HfZrSiSe6 (P3m1, #156) by LAK => electronic density of states near the Fermi level (within about 0.2 eV) 0.415 states/eV per atom
Ti3Pt (Pm-3n) by M11-L => electronic density of states near the Fermi level (within about 0.2 eV) 1.301 states/eV per atom
GdCoGa2 (Cmmm, #65) by r2SCAN => electronic density of states near the Fermi level (within about 0.2 eV) 0.658 states/eV per atom, spin polarisation near the Fermi level 6.07 %, largest local magnetic moment (spin contribution) 6.853 μB
Au2InBi (P4/mmm, #123) by r2SCAN => electronic density of states near the Fermi level (within about 0.2 eV) 0.420 states/eV per atom, Fermi-surface average of vF 10.33 10⁵ m/s
Ga3N2As (I-4m2, #119) by WC => electronic density of states near the Fermi level (within about 0.2 eV) 0.093 states/eV per atom
In (I4/mmm, #139) by M06-SX => electronic density of states near the Fermi level (within about 0.2 eV) 0.365 states/eV per atom, Fermi-surface average of vF 18.57 10⁵ m/s
RhCo3 (P-6m2, #187) by MS2 (remark: doubtful: the average over energy may be far from the value at the Fermi level itself, and can even change the other way) => electronic density of states near the Fermi level (within about 0.2 eV) 0.942 states/eV per atom
RhAgCuAl5 (P3m1) by LDA => electronic density of states near the Fermi level (within about 0.2 eV) 0.348 states/eV per atom
Hf4InC2As (P-6m2, #187) by LDA => electronic density of states near the Fermi level (within about 0.2 eV) 0.411 states/eV per atom
LaZnAl2Sn (I4mm, #107) by r2SCAN+D3(BJ) => electronic density of states near the Fermi level (within about 0.2 eV) 0.514 states/eV per atom
LaPd4Zn (F-43m, #216) by LDA => electronic density of states near the Fermi level (within about 0.2 eV) 0.408 states/eV per atom
MnPt4Ni5 (P4/m, #83) by PBEsol+SOC (remark: doubtful) => electronic density of states near the Fermi level (within about 0.2 eV) 1.458 states/eV per atom, largest local magnetic moment (spin contribution) 3.272 μB, maximum on-site orbital magnetic moment (absolute value) 0.078 μB
CoAu5Ga2Bi2 (P3m1, #156) by optB88-vdW => electronic density of states near the Fermi level (within about 0.2 eV) 0.446 states/eV per atom
Nb3Ru4In (R-3m, #166) by HSE06 => electronic density of states near the Fermi level (within about 0.2 eV) 0.664 states/eV per atom, GH 69.69 GPa, VRH Young's modulus 190.9 GPa, elastic tensor component C11 367.0 GPa, elastic tensor component C12 194.3 GPa, elastic tensor component C13 173.5 GPa
Pd2AuIn (P4/mmm, #123) by PBEsol => electronic density of states near the Fermi level (within about 0.2 eV) 0.182 states/eV per atom, Fermi-surface average of vF 6.210 10⁵ m/s, GH 61.51 GPa, VRH Young's modulus 164.3 GPa, elastic tensor component C11 227.5 GPa, elastic tensor component C12 127.0 GPa
Y3AgO (P4/mbm, #127) by AM05 => electronic density of states near the Fermi level (within about 0.2 eV) 0.754 states/eV per atom
Hf5ZrSn2Ge (Amm2, #38), uniaxial [010] strain of +2.4% by PBEsol => electronic density of states near the Fermi level (within about 0.2 eV) 0.353 states/eV per atom, total energy per atom referenced to zero strain 5.912 meV per atom, σ (uniaxial, tension positive) 3.816 GPa
Ru3Ni3Ge2Si2 (Cm), +0.5% biaxial strain in the (010) plane by PBEsol => electronic density of states near the Fermi level (within about 0.2 eV) 0.696 states/eV per atom, total energy per atom referenced to zero strain 0.478 meV per atom, average in-plane stress (tensile positive) 1.097 GPa
Ge5MoRh4 (P4/mmm, #123) by LDA (VWN) => electronic density of states near the Fermi level (within about 0.2 eV) 0.665 states/eV per atom
Fe4SiGe3 (Im-3m, #229) by MS2 (remark: doubtful) => electronic density of states near the Fermi level (within about 0.2 eV) 0.156 states/eV per atom
Nb2W3 (R-3m, #166) by MN15-L => electronic density of states near the Fermi level (within about 0.2 eV) 0.490 states/eV per atom
MoPb2S4Se2 (P-3m1) by SCAN (remark: doubtful) => electronic density of states near the Fermi level (within about 0.2 eV) 0.487 states/eV per atom
Hf2V3Cu (R-3m, #166) by PBEsol => electronic density of states near the Fermi level (within about 0.2 eV) 1.101 states/eV per atom
Sc3FeGa3Ge2 (P-62m, #189), biaxial ε∥ = +1%, (10-10) plane by r2SCAN => electronic density of states near the Fermi level (within about 0.2 eV) 0.244 states/eV per atom, total energy per atom referenced to zero strain 2.186 meV per atom, average in-plane stress (tensile positive) 2.080 GPa
Ti2PtCuAl2 (P-6m2, #187), uniaxial [1-100] strain of -1.6% by HSE06 => electronic density of states near the Fermi level (within about 0.2 eV) 0.571 states/eV per atom, total energy per atom referenced to zero strain 2.719 meV per atom, σ (uniaxial, tension positive) -3.606 GPa
Nb2Os (P-3m1, #164), at the lattice parameters of V2Os by PBEsol => electronic density of states near the Fermi level (within about 0.2 eV) 0.509 states/eV per atom, Fermi-surface average of vF 7.796 10⁵ m/s
Zr3S3Se2Te (P3m1), +1.6% biaxial strain in the (0001) plane, other dimensions held by vdW-DF-C09 => electronic density of states near the Fermi level (within about 0.2 eV) 0.226 states/eV per atom
Cr3Si-type V3Ge, under +5.4% shear between [110] and [001] by rMS-RPBEl => electronic density of states near the Fermi level (within about 0.2 eV) 1.324 states/eV per atom
Sn3CdS4 (Pm-3m, #221), biaxial ε∥ = -1.6%, (001) plane by revTPSS => electronic density of states near the Fermi level (within about 0.2 eV) 0.149 states/eV per atom
NiGe2 (C2/m) by r2SCAN => electronic density of states near the Fermi level (within about 0.2 eV) 0.312 states/eV per atom
Pd2CdIn5 (Amm2, #38), under an applied pressure of 2 GPa by MGGAC => electronic density of states near the Fermi level (within about 0.2 eV) 0.292 states/eV per atom
NiRhCu3 (Imm2) by r2SCAN => electronic density of states near the Fermi level (within about 0.2 eV) 0.943 states/eV per atom